At the r2SCAN level, monoclinic Co4Ni2Pd3 in C2/m, monoclinic shows a D(E_F) of 0.71 per eV per atom.

At the r2SCAN shifted to the HSE06 gap with spin–orbit coupling level, cubic RbSrIrH6 in F-43m, cubic shows a n(0) of 1.86, an electronic contribution to the dielectric constant of 3.46, a real part of the complex refractive index at 589 nm of 1.90, a ν_d of 31, a direct absorption edge (α = 1 μm⁻¹) of 4.72 eV and a computed absorption onset energy minus bandgap of 0.63 eV.